First-principles data

Crystal & System & Functional & Remark & Result \\
\hline
amorphous SiO2 with 4.1 OH per nm² & reaction O-H* + Ru(PhEt)(Et-chd) → O-Ru(PhEt)(Et-chd·H)* (Ru(PhEt)(Et-chd) = (1-ethyl-1,4-cyclohexadiene)(ethylbenzene)ruthenium) at a full inhibitor layer of (dimethylamino)trimethylsilane (bound by SiMe3(NMe2) + H* → SiC3H9* + C2H7N; 2.8 per nm²), less one molecule per cell,, 1.45 nm² cell & r²SCAN+rVV10 & an unconfirmed saddle; one patch of a glass that a learned potential made; the slab has a lower form & reacting H···C separation at the transition state 1.38 Å; reacting Ru···O separation at the transition state 3.27 Å; reacting O···H separation at the transition state 1.70 Å; reacting Ru···C separation at the transition state 2.21 Å \\
amorphous HfO$_2$ with 6.7×10¹⁴ OH/cm² & reaction O-H* + Hf(MeCp)2Me(OMe) → O-Hf(MeCp)2(OMe)* + CH4 (Hf(MeCp)2Me(OMe) = methoxo(methyl)bis(methylcyclopentadienyl)hafnium) at a full inhibitor layer of acetic acid (bound by AcOH + OH* → C2H3O2* + H2O; 6.7 per nm²), less one molecule per cell,, 1.19 nm² cell & r²SCAN+rVV10 & a spectator ligand has slipped on or left its metal; a surface atom is drawn up, over an unknown barrier; an unconfirmed saddle; one patch of a glass that a learned potential made & reacting H···C separation at the transition state 1.56 Å; reacting Hf···O separation at the transition state 2.14 Å; reacting O···H separation at the transition state 1.09 Å; reacting Hf···C separation at the transition state 2.56 Å \\